First-principles data

According to DFT-PBE, B2 AgCd has a density of states within about 0.2 eV of the Fermi level of 0.249 states/eV per atom, a mean Fermi velocity of 14.63 10⁵ m/s, a Drude plasma energy (mean over directions) of 9.250 eV and a resistivity times mean free path, ρλ (mean over directions) of 8.865 10⁻¹⁶ Ω m².
At the vdW-DF2 level, MgCu2-type SrAl2 (Fd-3m) shows a density of states within about 0.2 eV of the Fermi level of 0.485 states/eV per atom.
At the DFT-PBEsol level, BaSn (Cmcm, orthorhombic) shows a density of states within about 0.2 eV of the Fermi level of 0.433 states/eV per atom, a mean Fermi velocity of 2.972 10⁵ m/s, a shear modulus (Hill average) of 16.41 GPa, a Young's modulus (Hill average) of 41.96 GPa, a Poisson's ratio (Hill average) of 0.278 and a longitudinal speed of sound in a polycrystal of 3.092 km/s.
According to DFT-r2SCAN, NaAg2 (Fd-3m, cubic) has a density of states within about 0.2 eV of the Fermi level of 0.269 states/eV per atom, a Drude plasma energy (mean over directions) of 6.197 eV and a resistivity times mean free path, ρλ (mean over directions) of 13.49 10⁻¹⁶ Ω m².
At the DFT-PBE level, AuAg (P4/mmm, tetragonal) shows a density of states within about 0.2 eV of the Fermi level of 0.236 states/eV per atom and a mean Fermi velocity of 12.00 10⁵ m/s.
According to DFT-PBEsol, half-Heusler MgPtSb has a density of states within about 0.2 eV of the Fermi level of 0.411 states/eV per atom, a mean Fermi velocity of 8.028 10⁵ m/s, a shear modulus (Hill average) of 37.58 GPa, a Young's modulus (Hill average) of 100.5 GPa, an elastic constant C11 of 147.1 GPa and an elastic constant C12 of 80.13 GPa.
At the optB88-vdW level, RuCu (P-6m2) shows a density of states within about 0.2 eV of the Fermi level of 1.317 states/eV per atom and a mean Fermi velocity of 3.521 10⁵ m/s.
At the WC level, B2 BeNi shows a density of states within about 0.2 eV of the Fermi level of 0.475 states/eV per atom and a mean Fermi velocity of 4.540 10⁵ m/s.
According to PBEsol+SOC, Zr2CB (P-3m1, trigonal) has a density of states within about 0.2 eV of the Fermi level of 0.412 states/eV per atom and a mean Fermi velocity of 5.152 10⁵ m/s.
At the DFT-PBEsol level, hexagonal close-packed Lu (biaxially strained by +1% in the (0001) plane) shows a density of states within about 0.2 eV of the Fermi level of 1.621 states/eV per atom, a mean Fermi velocity of 3.108 10⁵ m/s, a Drude plasma energy (mean over directions) of 4.362 eV, a Drude plasma energy (in the basal plane) of 3.700 eV, a Drude plasma energy (along c) of 5.451 eV and a resistivity times mean free path, ρλ (mean over directions) of 9.549 10⁻¹⁶ Ω m².
According to DFT-PBEsol, fcc Cu (biaxially strained by +0.75% in the (001) plane) has a density of states within about 0.2 eV of the Fermi level of 0.299 states/eV per atom, a mean Fermi velocity of 10.86 10⁵ m/s, a Drude plasma energy (mean over directions) of 9.075 eV, a Drude plasma energy (in the basal plane) of 9.082 eV, a Drude plasma energy (along c) of 9.060 eV and a resistivity times mean free path, ρλ (mean over directions) of 6.537 10⁻¹⁶ Ω m². Experiment gives unstrained Cu (Fm-3m) a plasma energy of 8.88 eV (Drude fit to measured dielectric function) and a plasma energy of 9.3 eV (bulk).
According to DFT-r2SCAN, RuIrAgMo (P3m1) has a density of states within about 0.2 eV of the Fermi level of 0.716 states/eV per atom, a mean Fermi velocity of 4.979 10⁵ m/s, a Drude plasma energy (mean over directions) of 6.184 eV, a Drude plasma energy (in the basal plane) of 6.924 eV, a Drude plasma energy (along c) of 4.339 eV and a resistivity times mean free path, ρλ (mean over directions) of 7.803 10⁻¹⁶ Ω m².